| Compound | Symmetry | Case | Method | Remark | Result |
|---|---|---|---|---|---|
| ZrReH₆ | R3m, no. 160 | - | r2SCAN meta-GGA | the magnetic order is undecided | magnetization M 0.12 Bohr magnetons per atom |
| Na₂TiNiH₆ | P4/mmm, no. 123 | - | DFT (PBEsol) | the magnetic order is undecided | magnetization M 0.03 Bohr magnetons per atom |
| Sr₃SnSeS₃ | Cm, no. 8 | - | r2SCAN meta-GGA | - | me* 0.19 m_0 |
| LiAlSn₂As₄ | I4̄, no. 82 | gap: G0W0, wavelength: 589, thickness: 100 | r2SCAN+rVV10 with independent particles and G0W0's gap, at long wavelengths | - | independent-particle refractive index in the long-wavelength limit 3.15; independent-particle birefringence Δn in the long-wavelength limit 0.014 |